Calculated properties

Compound & Symmetry & System & Method & Remark & Result \\
\hline
nickel(II) molybdate (NiMoO$_4$) & No. 63 & - & HSE06 hybrid DFT & - & unit-cell edge length a 5.677 Å; cell parameter along the b axis 8.617 Å; cell length c 6.299 Å; ρ 4.713 g/cm3; mean NN distance 1.797 Å; closest atom–atom distance 1.719 Å \\
Zr3NbBi & - & (001) film, about 11 Å thick (on the ordered crystal's own axes), with Sb for the outermost Bi & HSE06 hybrid DFT & - & average DOS within approximately ±0.2 eV of the Fermi level 1.005 states/eV per atom \\
L12 TiPd$_3$ & No. 221 & Cu at the Ti position, 1 in 8 & r2SCAN meta-GGA & - & unit-cell edge length a 3.892 Å; average bond length at the dopant site (12 nearest neighbors) 2.765 Å; per-atom volume change ΔV/V$_0$ -0.450 % \\
Mn4Co5Ni & P4/mmm & neutral Ni vacancy, 40-atom cell, from the pure elements & DFT (PBEsol) & - & formation energy 1.20 eV \\
Co$_5$Ag$_3$ & No. 65 & - & PET-OMat-S (machine-learned potential) & - & isotropic shear modulus μ (Hill approximation) 51.28 GPa; Young's modulus (Voigt–Reuss–Hill average) 137.1 GPa; largest normal-mode wavenumber at the simulation cell's Brillouin-zone center 238.6 cm^-1; polycrystalline Poisson's ratio ν (Hill average) 0.337; v$_L$ (polycrystal) 4.685 km s⁻¹; transverse wave speed c$_T$ in a polycrystalline solid 2.325 km s⁻¹ \\
MoPtPdNi & P4mm & (110) surface, 7.7 Å film & EAM (force field) & - & surface formation energy 1.99 J/m² \\
Sr$_3$MgIn$_2$ & No. 10 & - & DFT (PBEsol) & - & K$_0$ 28 GPa \\
ThSi2-type yttrium disilicide & No. 141 & K at the Y position, 25% K & DFT (PBEsol) & - & average DOS within approximately ±0.4 eV of the Fermi level 0.383 states/eV per atom \\
La$_2$Ir$_2$Pt$_2$P$_3$ & No. 119 & (1 0 0) face, 8.2 Å film & r2SCAN meta-GGA & - & surface formation energy 1.52 J/m² \\
Y$_2$ScGa$_3$O$_9$ & No. 173 & - & HSE06 hybrid DFT & - & formation enthalpy -2.91 eV/atom \\
CaMg$_2$Cu$_4$ & No. 140 & (1 0 0) face, 7.7 Å film & HISS & doubtful: it includes the strain energy of another functional's geometry & surface formation energy 0.95 J/m² \\
ordered Ta$_{0.8}$Nb$_{0.2}$C & - & (001) slab, about 9 Å thick, with V for the outermost Ta & r2SCAN meta-GGA & - & work function φ 4.05 eV \\
Ti$_2$RuNiSb$_2$ & No. 122 & (1 1 0) face, 6.3 Å film & SevenNet-l3i5 (machine-learned potential) & - & surface formation energy 1.24 J/m² \\
D019 Co3Pt & P63/mmc & neutral B interstitial, 24-atom cell & HSE03 & doubtful: the cells may be in different spin or electronic states, so their differences needn't come from the stated change & average DOS within approximately ±0.4 eV of the Fermi level 0.341 states/eV per atom; spin polarisation near the Fermi level -41.63 %; net spin magnetization integrated over the cell 36.8 Bohr magnetons; maximum atom-resolved spin moment 2.181 Bohr magnetons \\
TlCuHfS$_3$ & No. 63 & (1 1 0) face, 3.5 Å film & DFT (PBEsol) & - & CBM depth below vacuum 4.34 eV \\
LaNi$_2$SnP & No. 129 & (1 0 0) face, 4.3 Å film & r2SCAN meta-GGA & - & work function φ 3.89 eV \\